r2SCAN shifted to the HSE06 gap with spin–orbit coupling run on CsLaPo₂ (R3̄m, no. 166) finished: refractive index in the long-wavelength limit = 2.61, high-frequency dielectric constant ε_∞ = 6.82, index of refraction n for 589 nm light = 3.36, long-wavelength Δn = 0.175, Δn at 589 nm = 0.591, direct absorption onset at α = 1 μm⁻¹ = 1.89 eV
r2SCAN+rVV10 shifted to the HSE06 gap run on KPbBiBr₆ (P3̄1c, no. 163) finished: refractive index in the long-wavelength limit = 2.04, high-frequency dielectric constant ε_∞ = 4.17, index of refraction n for 589 nm light = 2.14, long-wavelength Δn = 0.027, Δn at 589 nm = 0.033, Abbe no. = 15
r2SCAN+rVV10 shifted to the HSE06 gap run on NaAg₂LaCl₆ (R3̄, no. 148) finished: refractive index in the long-wavelength limit = 1.79, high-frequency dielectric constant ε_∞ = 3.21, index of refraction n for 589 nm light = 1.82, long-wavelength Δn = 0.039, Δn at 589 nm = 0.043, Abbe no. = 36
r2SCAN+rVV10 shifted to the HSE06 gap run on CsGaSb₂ (C2/c, no. 15) finished: refractive index in the long-wavelength limit = 3.31, high-frequency dielectric constant ε_∞ = 10.9, index of refraction n for 589 nm light = 3.63, long-wavelength Δn = 0.462, Δn at 589 nm = 1.164, direct absorption onset at α = 1 μm⁻¹ = 0.97 eV
r2SCAN shifted to the HSE06 gap run on Na₃Sc₂NpS₆ (C2/m, no. 12) finished: refractive index in the long-wavelength limit = 2.38, high-frequency dielectric constant ε_∞ = 5.66, index of refraction n for 589 nm light = 2.89, long-wavelength Δn = 0.330, Δn at 589 nm = 1.011, direct absorption onset at α = 1 μm⁻¹ = 1.94 eV
r2SCAN+rVV10 shifted to the HSE06 gap run on CsCaInCl₆ (P312, no. 149) finished: refractive index in the long-wavelength limit = 1.62, high-frequency dielectric constant ε_∞ = 2.64, index of refraction n for 589 nm light = 1.65, long-wavelength Δn = 0.005, Δn at 589 nm = 0.006, Abbe no. = 40
r2SCAN shifted to the HSE06 gap run on Zr₆O₁₁ (Pmm2, no. 25) finished: refractive index in the long-wavelength limit = 2.46, high-frequency dielectric constant ε_∞ = 6.04, index of refraction n for 589 nm light = 2.82, long-wavelength Δn = 0.245, Δn at 589 nm = 0.642, direct absorption onset at α = 1 μm⁻¹ = 1.67 eV
r2SCAN+U shifted to the HSE06 gap run on Sr₂MnTiO₆ (P4/mmm, no. 123) finished: refractive index in the long-wavelength limit = 2.40, high-frequency dielectric constant ε_∞ = 5.75, index of refraction n for 589 nm light = 2.67, long-wavelength Δn = 0.068, Δn at 589 nm = 0.243, direct absorption onset at α = 1 μm⁻¹ = 2.17 eV
r2SCAN shifted to the HSE06 gap run on Nb₁₂MoO₃₃ (P1, no. 1) finished: refractive index in the long-wavelength limit = 2.20, high-frequency dielectric constant ε_∞ = 4.83, index of refraction n for 589 nm light = 2.28, long-wavelength Δn = 0.060, Δn at 589 nm = 0.067, Abbe no. = 20
r2SCAN shifted to the HSE06 gap with spin–orbit coupling run on Na₂TlSbCl₆ (R3, no. 146) finished: refractive index in the long-wavelength limit = 1.93, high-frequency dielectric constant ε_∞ = 3.74, index of refraction n for 589 nm light = 2.01, long-wavelength Δn = 0.017, Δn at 589 nm = 0.020, Abbe no. = 15
r2SCAN+rVV10 shifted to the HSE06 gap run on RbSrMgBr5 (C2/c) finished: refractive index in the long-wavelength limit = 1.66, high-frequency dielectric constant ε_∞ = 2.75, index of refraction n for 589 nm light = 1.68, long-wavelength Δn = 0.012, Δn at 589 nm = 0.013, Abbe no. = 37
r2SCAN shifted to the HSE06 gap run on pyrochlore samarium dititanate (remark: 4f levels left out) finished: refractive index in the long-wavelength limit = 2.20, high-frequency dielectric constant ε_∞ = 4.85, index of refraction n for 589 nm light = 2.27, Abbe no. = 24, direct absorption onset at α = 1 μm⁻¹ = 4.50 eV, computed onset energy in excess of the band gap E_g = 0.02 eV
r2SCAN shifted to the HSE06 gap run on Rb₂U₃O₈(IO₃)₄ (P1̄, no. 2) finished: refractive index in the long-wavelength limit = 1.89, high-frequency dielectric constant ε_∞ = 3.58, index of refraction n for 589 nm light = 1.94, long-wavelength Δn = 0.147, Δn at 589 nm = 0.159, Abbe no. = 28
r2SCAN+rVV10 shifted to the HSE06 gap run on RbUOSe₂ (P2₁/m, no. 11) finished: refractive index in the long-wavelength limit = 2.14, high-frequency dielectric constant ε_∞ = 4.60, index of refraction n for 589 nm light = 2.25, long-wavelength Δn = 0.293, Δn at 589 nm = 0.378, direct absorption onset at α = 1 μm⁻¹ = 2.75 eV
r2SCAN shifted to the HSE06 gap run on Na4Zr2Si3O12 (R-3c) finished: refractive index in the long-wavelength limit = 1.68, high-frequency dielectric constant ε_∞ = 2.82, index of refraction n for 589 nm light = 1.70, long-wavelength Δn = 0.022, Δn at 589 nm = 0.024, Abbe no. = 49 [observed: refractive index = 1.715 (at 589 nm, middle principal value)]
r2SCAN shifted to the HSE06 gap run on RhSbP (P21/c) finished: refractive index in the long-wavelength limit = 4.59, high-frequency dielectric constant ε_∞ = 21.1, index of refraction n for 589 nm light = 4.88, long-wavelength Δn = 0.248, Δn at 589 nm = 0.912, direct absorption onset at α = 1 μm⁻¹ = 0.86 eV
r2SCAN shifted to the HSE06 gap run on apatite-type Pb₅V₃O₁₂F finished: refractive index in the long-wavelength limit = 2.18, high-frequency dielectric constant ε_∞ = 4.74, index of refraction n for 589 nm light = 2.25, long-wavelength Δn = 0.014, Δn at 589 nm = 0.022, Abbe no. = 21
r2SCAN shifted to the HSE06 gap run on Rb₂PdF₆ (Fm3̄m, no. 225) finished: refractive index in the long-wavelength limit = 1.58, high-frequency dielectric constant ε_∞ = 2.51, index of refraction n for 589 nm light = 1.61, Abbe no. = 38, direct absorption onset at α = 1 μm⁻¹ = 4.87 eV, computed onset energy in excess of the band gap E_g = 0.25 eV
r2SCAN+rVV10 shifted to the HSE06 gap run on K2Bi2SnS6 (C2/m) finished: refractive index in the long-wavelength limit = 2.60, high-frequency dielectric constant ε_∞ = 6.78, index of refraction n for 589 nm light = 2.86, long-wavelength Δn = 0.295, Δn at 589 nm = 0.425, direct absorption onset at α = 1 μm⁻¹ = 2.37 eV
r2SCAN shifted to the HSE06 gap run on SrPbCdO2Cl2 (Cm) finished: refractive index in the long-wavelength limit = 1.97, high-frequency dielectric constant ε_∞ = 3.87, index of refraction n for 589 nm light = 2.02, long-wavelength Δn = 0.039, Δn at 589 nm = 0.041, Abbe no. = 24
r2SCAN+U shifted to the HSE06 gap run on Ca2TiTaO6 (C2/m) finished: refractive index in the long-wavelength limit = 2.16, high-frequency dielectric constant ε_∞ = 4.65, index of refraction n for 589 nm light = 2.31, long-wavelength Δn = 0.116, Δn at 589 nm = 0.242, direct absorption onset at α = 1 μm⁻¹ = 2.42 eV
r2SCAN shifted to the HSE06 gap run on Cs₂AmF₆ (P3̄m1, no. 164) finished: refractive index in the long-wavelength limit = 1.54, high-frequency dielectric constant ε_∞ = 2.36, index of refraction n for 589 nm light = 1.55, long-wavelength Δn = 0.037, Δn at 589 nm = 0.039, Abbe no. = 64
r2SCAN+rVV10 shifted to the HSE06 gap run on C₁₄H₁₂Cl₄Sn (C2/c, no. 15) finished: refractive index in the long-wavelength limit = 1.87, high-frequency dielectric constant ε_∞ = 3.50, index of refraction n for 589 nm light = 1.94, long-wavelength Δn = 0.137, Δn at 589 nm = 0.191, Abbe no. = 17
r2SCAN shifted to the HSE06 gap run on K3Cu(CN)4 (R3c) finished: refractive index in the long-wavelength limit = 1.62, high-frequency dielectric constant ε_∞ = 2.64, index of refraction n for 589 nm light = 1.65, long-wavelength Δn = 0.015, Δn at 589 nm = 0.017, Abbe no. = 33 [observed: refractive index = 1.5215 (at 589 nm, 298 K)]
r2SCAN+rVV10 shifted to the HSE06 gap run on SrAgBiSe₃ (P2₁/m, no. 11) finished: refractive index in the long-wavelength limit = 3.02, high-frequency dielectric constant ε_∞ = 9.11, index of refraction n for 589 nm light = 3.53, long-wavelength Δn = 0.112, Δn at 589 nm = 0.178, direct absorption onset at α = 1 μm⁻¹ = 2.10 eV
r2SCAN+rVV10 shifted to the HSE06 gap run on RbTl₂InCl₄ (P2/m, no. 10) finished: refractive index in the long-wavelength limit = 2.00, high-frequency dielectric constant ε_∞ = 4.00, index of refraction n for 589 nm light = 2.10, long-wavelength Δn = 0.003, Δn at 589 nm = 0.004, Abbe no. = 11
r2SCAN shifted to the HSE06 gap run on Zr₂RuPtBi₂ (I4̄2d, no. 122) finished: refractive index in the long-wavelength limit = 4.19, high-frequency dielectric constant ε_∞ = 17.6, index of refraction n for 589 nm light = 5.64, long-wavelength Δn = 0.002, Δn at 589 nm = 0.231, direct absorption onset at α = 1 μm⁻¹ = 1.23 eV
r2SCAN shifted to the HSE06 gap with spin–orbit coupling run on Na₃NpO₄(OH)₂·2H₂O (P2₁/c, no. 14) finished: refractive index in the long-wavelength limit = 1.70, high-frequency dielectric constant ε_∞ = 2.90, index of refraction n for 589 nm light = 1.74, long-wavelength Δn = 0.157, Δn at 589 nm = 0.171, Abbe no. = 28
r2SCAN+rVV10 shifted to the HSE06 gap run on Li₄ErTm₃Te₈ (R3̄m, no. 166) finished: refractive index in the long-wavelength limit = 2.76, high-frequency dielectric constant ε_∞ = 7.60, index of refraction n for 589 nm light = 3.11, long-wavelength Δn = 0.137, Δn at 589 nm = 0.265, direct absorption onset at α = 1 μm⁻¹ = 2.90 eV
r2SCAN+rVV10 shifted to the HSE06 gap run on C28H16Br4N4 (P-1) finished: refractive index in the long-wavelength limit = 2.06, high-frequency dielectric constant ε_∞ = 4.24, index of refraction n for 589 nm light = 2.23, long-wavelength Δn = 0.632, Δn at 589 nm = 0.822, Abbe no. = 6.0
r2SCAN+U+rVV10 shifted to the HSE06 gap run on Mg₂MnI₆ (P3̄1m, no. 162) finished: refractive index in the long-wavelength limit = 2.09, high-frequency dielectric constant ε_∞ = 4.35, index of refraction n for 589 nm light = 2.15, long-wavelength Δn = 0.040, Δn at 589 nm = 0.047, Abbe no. = 22
r2SCAN+rVV10 shifted to the HSE06 gap run on RbKAuAs (Ama2, no. 40) finished: refractive index in the long-wavelength limit = 2.63, high-frequency dielectric constant ε_∞ = 6.92, index of refraction n for 589 nm light = 3.28, long-wavelength Δn = 0.557, Δn at 589 nm = 0.838, direct absorption onset at α = 1 μm⁻¹ = 2.12 eV